[DFT-PBEsol] tetragonal Zr2OsPtSb2 in #115: modulus of elasticity in shear = 69 GPa, modulus of elasticity = 181 GPa
[r2SCANh] triclinic ZnMo3Te2Se2 in #1: calculated band gap = 1.3 eV
[r2SCAN+rVV10] tetragonal ordered Ge0.5Si0.5Se2 in #82: bulk modulus B = 25 GPa
[r2SCAN, static, by perturbation theory] orthorhombic CH2BN in #25: static Kurtz–Perry effective NLO coefficient dKP = 4.62 pm/V, largest static nonlinear optical coefficient d for parallel polarisations = 6.78 pm/V
[DFT-r2SCAN] orthorhombic Nb2Zn3Ga3 in #69, spin-orbit: if heavy: 300 K resistivity of 8-nm-wide square nanowires from r2SCAN, corrected for spin-orbit interaction where applicable = 28.5 micro-ohm cm
[vdW-DF3-opt2] rhombohedral La2AsI2 in #166: formation energy from the elements = -1.6 eV atom⁻¹
[perturbation theory (r2SCAN)] Sn2TeSe in Pmc21, temperature: 600, bands: hse06, carriers: electrons, doping: 19: high-frequency dielectric constant used as input to AMSET = 18.4
[DFT-r2SCAN] trigonal TlSc2PS2 in #164: modulus of elasticity in shear = 41 GPa, modulus of elasticity = 102 GPa
[r2SCAN, harmonic] orthorhombic Ni3Ge2 in #59: frequency of the lowest-lying optic mode at the Brillouin-zone centre (r²SCAN, imaginary taken as negative) = 75 cm⁻¹, highest Γ-point phonon frequency without LO-TO splitting (r2SCAN) = 319 cm⁻¹, r2SCAN minimum phonon frequency ω_min over cell-doubling modes (< 0 if imaginary) = 25 cm⁻¹, most negative vibrational frequency with the r2SCAN meta-GGA (0 if all frequencies are real) = 0 cm⁻¹, ω_max (r2SCAN) = 325 cm⁻¹, average phonon frequency (r2SCAN) = 178 cm⁻¹
[DFT-r2SCAN] tetragonal Pb4Ti3VO12 in #107: density = 7.56 g/cm³, formation energy with respect to competing phases = 7 meV/atom, E_coh per atom = 5.65 eV atom⁻¹
[DFT-HSE06] trigonal Be2AuAlO4 in #164: calculated band gap = 2.2 eV
[Boltzmann equation in r2SCAN+rVV10] hexagonal Sr2PrY2As4Br in #194, temperature: 300: lattice thermal conductivity (κxx + κyy + κzz)/3 at room temperature (r2SCAN, BTE) = 4.02 W m-1 K-1, κ_lat along the lowest-conductivity axis (T = 300 K, r2SCAN+rVV10) = 1.76 W m-1 K-1, κ_lat anisotropy (most conductive over least conductive direction) at room temperature in r2SCAN with a dispersion correction = 2.9, mean phonon Γ/ω (r2SCAN+vdW, 300 K) = 0.8 %, relative coherence contribution to the lattice thermal conductivity at room temperature (BTE, r2SCAN) = 4.79 %
[DFT-r2SCAN] tetragonal Pd3Ag2Au3 in #119, (112) slab: γ_surf = 1.3 J/m2
[DFT-HSE06] rock-salt PbSe in Fm-3m: calculated smallest valence-to-conduction band separation at the same k-point = 0.79 eV [measured: smallest direct gap = 0.29 eV (rocksalt, 300 K, direct)]
[phonons alone in r2SCAN, at 300 K] tetragonal LiNi2Al in #139: r2SCAN electron mean free path at room temperature = 29.0 nm
[r2SCAN+rVV10] cubic TaRu3C in #221: calculated band gap = 0.0 eV
[HSE06, without spin-orbit coupling] monoclinic V2O5 in #12, wavelength: 248, thickness: 2000, diameter: 80, bias: 5, gap: HSE06, bands: semilocal: calculated energy gap of the photodiode's absorbing layer = 3.54 eV
[DFT-r2SCAN] LiAlSiTe4 in I-4: net spin moment = 0.0 μ_B/atom
[r2SCAN+U] trigonal HfW3O8 in #156, temperature: 300, grain: 50: lattice thermal conductivity along the most conductive direction at room temperature (BTE, r2SCAN+U) = 17.25 W m-1 K-1, average κL at room temperature without isotope scattering (r2SCAN+U, phonon BTE) = 15.64 W m-1 K-1, r2SCAN+U BTE 4ph share of heat-carrying phonon scattering at room temperature = 2.5 %, MFP above which phonons contribute half of κL at room temperature from the Boltzmann transport equation with r²SCAN+U = 100.0 nm, κL along a at room temperature (BTE, r2SCAN+U) = 17.25 W m-1 K-1, r2SCAN+U phonon thermal conductivity in the b direction at room temperature from the Boltzmann transport equation = 17.25 W m-1 K-1
[DFT-r2SCAN] tetragonal Ho8Bi3O8Te in #123: polarization-dependent reflectance difference (633 nm) = 38 points, a* − b* = 48
[DFT-r2SCAN] tetragonal MgCdGe2P4 in #82: density = 3.79 g/cm³, formation energy with respect to competing phases = 0 meV/atom, E_coh per atom = 3.30 eV atom⁻¹
[r2SCAN+rVV10, for the best-conducting or the mean polarisation] orthorhombic Pt2S5 in #47: energy ħω_pl of the lowest plasma resonance (highest-conductivity or mean polarisation) = 1.79 eV
[DFT-r2SCAN] tetragonal TlCdO2 in #123: formation energy from the elements = -0.8 eV atom⁻¹
[DFT-r2SCAN] W5Re3 in P-4m2: ω_log = 14.4 meV, r2SCAN London penetration depth λL in the clean limit = 65 nm, clean-limit coherence length (r2SCAN) = 16 nm, relative width of the superconducting gap distribution on the Fermi surface (r2SCAN functional) = 20 %, electron–phonon coupling constant times mean square phonon energy in r2SCAN = 308 meV²